Compound  Space group  Case  Functional  Remark  ΔEf [eV atom⁻¹]  observed
PdNi₆CuIn₄  No. 25  -  PW91  doubtful: it includes the strain energy of another functional's geometry  0.03  -
VNb2MoSi8  P4/mmm  -  PET-OMat-S (machine-learned potential)  -  -0.43  -
TiTaC  No. 160  -  DFT-PBE  doubtful: it includes the strain energy of another functional's geometry  -0.61  -
Cs₂HfCl₃I₃  No. 160  -  SevenNet-l3i5+D3(BJ) (machine-learned potential)  -  -1.87  -
Mo₆Cr₇  No. 166  -  DFT (LDA)  doubtful: it includes the strain energy of another functional's geometry  0.12  -
Zn₂SSe  No. 8  -  DFT (r2SCAN)  -  -0.90  -
InNa3O2  Pmmm  -  r²SCAN+D4  -  -1.04  -
SnSi5C6  P3m1  -  DFT-PBEsol  -  -0.01  -
SnCdZn₄O₆  No. 8  -  DFT (r2SCAN)  doubtful: it includes the strain energy of another functional's geometry  -1.38  -
CdPbSeTe  No. 160  -  PET-OMAD-S (machine-learned potential)  -  -0.30  -
InAl₃AsSb₃  No. 160  -  SevenNet-l3i5 (machine-learned potential)  -  -0.19  -
Y2Ni2SiTe  R3m  -  DFT-PBEsol  -  -0.85  -
MgCdZnSe₃  No. 156  -  WC  -  -0.80  -
Ni4GeSi3  Pm  -  WC  doubtful: it includes the strain energy of another functional's geometry  -0.50  -
Ni₃Cu₃Sn₂  No. 160  -  DFT-PBE  -  -0.05  -
TaWS₄  -  sheet  PET-MAD-S 1.6 (machine-learned potential)  -  -1.08  -
Ta3CN2  Ima2  -  DFT (LDA)  doubtful: it includes the strain energy of another functional's geometry  -1.31  -
CuGaSe₂  No. 123  -  DFT (r2SCAN)  doubtful: it includes the strain energy of another functional's geometry  -0.30  CuGaSe2 (I-42d): formation enthalpy -316.6 kJ/mol
Sc₄Al₃N₇  No. 71  -  DFT-PBEsol  -  -1.71  -
ScSbSe₂Te  No. 160  -  PBE+D3(BJ)  -  -0.85  -
Hf₂Zr₃O₁₀  No. 166  -  TPSS  doubtful: it includes the strain energy of another functional's geometry  -3.50  -
CsHgMoS₄  No. 216  -  DFT (r2SCAN)  -  -0.46  -
BaCo3Ru4O12  Im-3  -  PBE+U  -  -1.55  -
HfW₂VSi₄  No. 6  -  DFT (r2SCAN)  -  -0.25  -
TiSnSi₂O₈  No. 47  -  DFT (r2SCAN)  doubtful: it includes the strain energy of another functional's geometry  -2.64  -
CdZnGe₂O₆  No. 146  -  DFT (r2SCAN)  -  -1.68  -
Na₃SI  No. 221  starting from the Pm-3m structure  DFT-PBE  -  -1.16  -
W₄SiGe₅  No. 44  -  DFT-PBE  -  0.83  -
Hf₂SSe₃  No. 156  -  PBE+D3(BJ)  -  -1.43  -
Sn₂Re₂S₇Se  No. 156  -  DFT (r2SCAN)  doubtful: it includes the strain energy of another functional's geometry  -0.17  -
PbHfO₃  No. 99  -  DFT-PBE  -  -2.49  -
Hf₃VO₈  No. 115  -  DFT (r2SCAN)  doubtful: it includes the strain energy of another functional's geometry  -3.47  -